Simulation summary

Compound & Space group & System & Functional & Result \\
\hline
ZnGeSe$_2$ & P3m1, trigonal & - & r²SCAN+rVV10 & effective mass of electrons 0.27 m₀ \\
Ti$_2$Al & Immm, orthorhombic & - & PET-OMAD-S (machine-learned potential) & formation energy from the elements -0.3 eV atom⁻¹ \\
BaIn$_4$GeSi$_2$ & P4/mmm, tetragonal & on the lattice of BaMg4GeSi2 & PBEsol & average nearest-neighbor distance ⟨d$_{NN}$⟩ 2.731 Å; In-site bond length averaged over the 4 nearest neighbours 2.780 Å \\
YSc$_3$C$_2$Se$_2$ & P3m1, trigonal & on the lattice of YSc3C2S2 & r2SCAN & mean density of states in a window of roughly ±0.2 eV centred on E$_F$ 0.053 states/eV per atom \\